DFT results

## CeFe2P2 (I4/mmm)
HSE06 results
density of states within about 0.4 eV of the Fermi level: 0.344 states/eV per atom

## In2AlAs3 (Pm), Fe_Al (site 1 of 2), site fraction 1/4
LDA results
remark: doubtful: it includes the strain energy of another functional's geometry
substitution energy: 2.55 eV

## MgZn2Se3 (I-4m2), (100) slab, film thickness 6.1 Å
PBEsol results
ionization energy: 5.70 eV

## NpIrSn (P-62m), Ga substituting for Sn, 16.7% Ga
PBEsol results
density of states within about 0.4 eV of the Fermi level: 2.114 states/eV per atom
spin polarisation near the Fermi level: 78.66 %
net spin moment of the cell: 19.86 μB
largest spin moment on one atom: 3.182 μB

## Sn2GeSe3 (P3m1), (11-20) slab, film thickness 8.2 Å
HISS results
electron affinity: 3.77 eV

## In2AlPSb2 (P3m1), neutral Al-on-In antisite (site 4 of 4), 48-atom cell, from the pure elements
PBEsol+D3(BJ) results
remark: doubtful: it includes the strain energy of another functional's geometry
defect formation energy: -0.22 eV

## VMoIr6 (P-6m2), neutral Mo_Ir (site 2 of 2), simulation box of 24 atoms
PBEsol results
density of states within about 0.4 eV of the Fermi level: 0.587 states/eV per atom

## Mg3Zr (P63/mmc), neutral Zr vacancy, 24-atom cell, Zr-rich
LDA results
remark: doubtful: it includes the strain energy of another functional's geometry
defect formation energy: 0.94 eV